DFT results

Crystal  Symmetry  Functional  Result
Ca2AgAu2  P4/mbm, No. 127  DFT-r2SCAN  ⟨V_Bader⟩(Ca) 13.9 Å3; ⟨V_Bader⟩(Ag) 28.7 Å3; ⟨V_Bader⟩(Au) 30.8 Å3
Ag3Au12Sn  P4/mmm, No. 123  DFT-r2SCAN  ⟨V_Bader⟩(Ag) 15.2 Å3; ⟨V_Bader⟩(Au) 18.5 Å3; ⟨V_Bader⟩(Sn) 17.1 Å3
ZrCoRu2B  P4/mmm, No. 123  DFT-r2SCAN  ⟨V_Bader⟩(Zr) 12.7 Å3; ⟨V_Bader⟩(Co) 12.2 Å3; ⟨V_Bader⟩(Ru) 17.0 Å3; ⟨V_Bader⟩(B) 6.9 Å3
SrPdBi  Pnma, No. 62  r²SCAN+rVV10  ⟨V_Bader⟩(Sr) 19.5 Å3; ⟨V_Bader⟩(Pd) 25.9 Å3; ⟨V_Bader⟩(Bi) 32.5 Å3
BiSc5Te4  Immm, No. 71  r²SCAN+rVV10  ⟨V_Bader⟩(Bi) 39.6 Å3; ⟨V_Bader⟩(Sc) 12.6 Å3; ⟨V_Bader⟩(Te) 38.0 Å3
UO2(H3PO2)(H2PO2)2  P2_12_12_1, No. 19  DFT-r2SCAN  ⟨V_Bader⟩(U) 14.4 Å3; ⟨V_Bader⟩(H) 8.5 Å3; ⟨V_Bader⟩(P) 4.8 Å3; ⟨V_Bader⟩(O) 17.1 Å3
La12Fe6Bi  Im-3, No. 204  DFT-r2SCAN  ⟨V_Bader⟩(La) 29.5 Å3; ⟨V_Bader⟩(Fe) 24.7 Å3; ⟨V_Bader⟩(Bi) 50.0 Å3
LaIrO5  P-1, No. 2  DFT-r2SCAN  ⟨V_Bader⟩(La) 18.5 Å3; ⟨V_Bader⟩(Ir) 10.4 Å3; ⟨V_Bader⟩(O) 14.9 Å3
K14Cd9Tl21  P-62m, No. 189  DFT-r2SCAN  ⟨V_Bader⟩(K) 26.0 Å3; ⟨V_Bader⟩(Cd) 26.2 Å3; ⟨V_Bader⟩(Tl) 43.0 Å3
CmSb5O12  R-3m  DFT-r2SCAN  mean Bader volume per curium atom 16.3 Å3; ⟨V_Bader⟩(Sb) 14.0 Å3; ⟨V_Bader⟩(O) 13.6 Å3
ZnCoTi(PO4)3  R3c, No. 161  r²SCAN+U  ⟨V_Bader⟩(Zn) 10.0 Å3; ⟨V_Bader⟩(Co) 7.5 Å3; ⟨V_Bader⟩(Ti) 6.8 Å3; ⟨V_Bader⟩(P) 2.8 Å3; ⟨V_Bader⟩(O) 15.0 Å3
SrMg14FeO16  Pmmm  r²SCAN+U  ⟨V_Bader⟩(Sr) 12.9 Å3; ⟨V_Bader⟩(Mg) 4.7 Å3; ⟨V_Bader⟩(Fe) 9.0 Å3; ⟨V_Bader⟩(O) 14.5 Å3
ZnIn2S4  P63mc  r²SCAN+rVV10  ⟨V_Bader⟩(Zn) 13.4 Å3; ⟨V_Bader⟩(In) 16.9 Å3; ⟨V_Bader⟩(S) 28.0 Å3
PrH2 (praseodymium dihydride)  Fm-3m, No. 225  DFT-r2SCAN  ⟨V_Bader⟩(Pr) 22.4 Å3; ⟨V_Bader⟩(H) 10.3 Å3
MgZn7O8  Cm, No. 8  DFT-r2SCAN  ⟨V_Bader⟩(Mg) 5.0 Å3; ⟨V_Bader⟩(Zn) 10.6 Å3; ⟨V_Bader⟩(O) 13.7 Å3
UFe3B2  P6/mmm, No. 191  DFT-r2SCAN  ⟨V_Bader⟩(U) 17.7 Å3; ⟨V_Bader⟩(Fe) 10.2 Å3; ⟨V_Bader⟩(B) 8.5 Å3
Sc2TiPt2In3  Amm2, No. 38  DFT-r2SCAN  ⟨V_Bader⟩(Sc) 11.0 Å3; ⟨V_Bader⟩(Ti) 11.2 Å3; ⟨V_Bader⟩(Pt) 25.5 Å3; ⟨V_Bader⟩(In) 23.9 Å3
Ti5CN4  Immm, No. 71  DFT-r2SCAN  ⟨V_Bader⟩(Ti) 7.7 Å3; ⟨V_Bader⟩(C) 12.1 Å3; ⟨V_Bader⟩(N) 11.4 Å3
CrSi2  I4/mmm  DFT-r2SCAN  ⟨V_Bader⟩(Cr) 10.0 Å3; ⟨V_Bader⟩(Si) 12.4 Å3
Ti4PdAg  P4/mmm, No. 123  DFT-r2SCAN  ⟨V_Bader⟩(Ti) 13.5 Å3; ⟨V_Bader⟩(Pd) 20.8 Å3; ⟨V_Bader⟩(Ag) 21.9 Å3
K3BeH5  I4/mcm, No. 140  DFT-r2SCAN  ⟨V_Bader⟩(K) 21.6 Å3; ⟨V_Bader⟩(Be) 2.3 Å3; ⟨V_Bader⟩(H) 15.1 Å3
Hf2Ga3  P4/m, No. 83  DFT-r2SCAN  ⟨V_Bader⟩(Hf) 15.8 Å3; ⟨V_Bader⟩(Ga) 19.0 Å3
Ca3Mg2Ni2As4  P-3m1, No. 164  DFT-r2SCAN  ⟨V_Bader⟩(Ca) 13.9 Å3; ⟨V_Bader⟩(Mg) 6.3 Å3; ⟨V_Bader⟩(Ni) 18.1 Å3; ⟨V_Bader⟩(As) 34.7 Å3
La2RuRh3P4  P-4m2, No. 115  DFT-r2SCAN  ⟨V_Bader⟩(La) 19.5 Å3; ⟨V_Bader⟩(Ru) 17.1 Å3; ⟨V_Bader⟩(Rh) 16.8 Å3; ⟨V_Bader⟩(P) 15.7 Å3